Calculated properties

MACE-MPA-0 (machine-learned potential) predicts that tetragonal HfNbCoSi$_{2}$ [I$\bar{4}$m2] (remark: without LO-TO splitting) has a highest phonon wavenumber at q = 0 (without LO–TO splitting) of 547 1/cm. MACE-MPA-0 (machine-learned potential) gives tetragonal YIrFeB$_{2}$ [I$\bar{4}$m2] (remark: without LO-TO splitting) a highest phonon wavenumber at q = 0 (without LO–TO splitting) of 604 1/cm. GGA-PBEsol predicts that MgHf2Pt4Zn [R-3m] (remark: without LO-TO splitting) has a highest phonon wavenumber at q = 0 (without LO–TO splitting) of 288 1/cm. r²SCAN predicts that orthorhombic InGa$_{3}$Al$_{2}$N$_{6}$ [C222] (-3% isotropic strain within the (001) plane) (remark: without LO-TO splitting) has a highest phonon wavenumber at q = 0 (without LO–TO splitting) of 748 1/cm. PET-OMat-S (machine-learned potential) gives rhombohedral Cd$_{2}$Zn$_{5}$S$_{5}$Se$_{2}$ [R3m] (remark: without LO-TO splitting) a highest phonon wavenumber at q = 0 (without LO–TO splitting) of 320 1/cm. PET-MAD-S 1.6 (machine-learned potential) predicts that rhombohedral Ti$_{4}$N$_{3}$ [R$\bar{3}$m] (remark: without LO-TO splitting) has a highest phonon wavenumber at q = 0 (without LO–TO splitting) of 570 1/cm. SevenNet-0 (machine-learned potential) gives orthorhombic MnFe$_{3}$Pd$_{3}$Ni [Pmm2] (remark: without LO-TO splitting) a highest phonon wavenumber at q = 0 (without LO–TO splitting) of 217 1/cm. GGA-PBEsol gives rhombohedral CaGdPTe [R3m] (remark: without LO-TO splitting) a highest phonon wavenumber at q = 0 (without LO–TO splitting) of 246 1/cm. PET-OMat-S (machine-learned potential) gives Re5Ni [P4/mmm] (remark: without LO-TO splitting) a highest phonon wavenumber at q = 0 (without LO–TO splitting) of 217 1/cm. MACE-MPA-0 (machine-learned potential) predicts that ZrPtIn [P-62m] (remark: without LO-TO splitting) has a highest phonon wavenumber at q = 0 (without LO–TO splitting) of 183 1/cm. GGA-PBEsol gives MnFe4Co2Pd [I4/mmm] (remark: without LO-TO splitting) a highest phonon wavenumber at q = 0 (without LO–TO splitting) of 325 1/cm. SevenNet-l3i5 (machine-learned potential) gives tetragonal VNi$_{2}$Si$_{2}$ [I4/mmm] (remark: without LO-TO splitting) a highest phonon wavenumber at q = 0 (without LO–TO splitting) of 580 1/cm. SevenNet-0 (machine-learned potential) predicts that trigonal InBNSb [P3m1] (remark: doubtful: it relaxed to a cell whose proportions differ from the given one's by over 8%; without LO-TO splitting) has a highest phonon wavenumber at q = 0 (without LO–TO splitting) of 1428 1/cm. PET-MAD-S 1.6 (machine-learned potential) gives Ag2BiSbSe4 [Cmme] (remark: without LO-TO splitting) a highest phonon wavenumber at q = 0 (without LO–TO splitting) of 182 1/cm. PET-OMat-S (machine-learned potential) predicts that Zr4Ni5Ag3Sn4 [P-43m] (remark: without LO-TO splitting) has a highest phonon wavenumber at q = 0 (without LO–TO splitting) of 210 1/cm. MACE-MPA-0 (machine-learned potential) gives rhombohedral Cr$_{2}$CdC [R3m] (remark: without LO-TO splitting) a highest phonon wavenumber at q = 0 (without LO–TO splitting) of 486 1/cm.